First-principles data

methylated amorphous SiO2 with 2.8 Si-CH3/nm² and 1.4 OH/nm² (model of SiOCH), SiH3(NSi2H6) adsorbed, 1.45 nm² cell, gas at 10 Pa by transition-state theory on r2SCAN+rVV10 (remark: not checked against measurements; one patch of a glass that a learned potential made; the slab may have a lower form) -> log10 of the fractional coverage of physisorbed or chemisorbed intact molecules in equilibrium with the gas at 250 °C, not counting reactions -8.3
amorphous Si3N4 with 4.3 NH2 and 4.3 NH per nm², tricarbonyl(trimethylenemethane)ruthenium adsorbed on a full inhibitor layer of benzoic acid (bound by PhCOOH + NH2* → C7H5O2* + NH3; 4.3 per nm²), 1.16 nm² cell, gas at 10 Pa by transition-state theory on optB88-vdW//r2SCAN+rVV10 (remark: not checked against measurements; one patch of a glass that a learned potential made; the slab has a lower form; with estimated vibrations) -> log10 of the fractional coverage of physisorbed or chemisorbed intact molecules in equilibrium with the gas at 250 °C, not counting reactions -8.0